Task: estimate the r²SCAN+D3(BJ) result for In4PAs3 in R-3m.
Answer: V/N 22.0 Å³/atom

Task: estimate the SCAN+rVV10 result for a Si substitutional on Al (site 1 of 3) in Al5Cu in P4/mmm (1 in 20).
Answer: density of electronic states g(E) within roughly 0.4 eV on either side of the Fermi level 0.349 states/eV per atom

Q: What does r2SCAN meta-GGA give for a W substitutional on Zr in Ni2ZrSi2 in P4/nmm (1 in 8)?
A: The density of electronic states g(E) within roughly 0.4 eV on either side of the Fermi level is 0.452 states/eV per atom.

Task: estimate the WC result for the (100) face of Sn2AuLa5 in Pbam (12.1 Å film).
Answer: density of electronic states g(E) within roughly 0.2 eV on either side of the Fermi level 1.042 states/eV per atom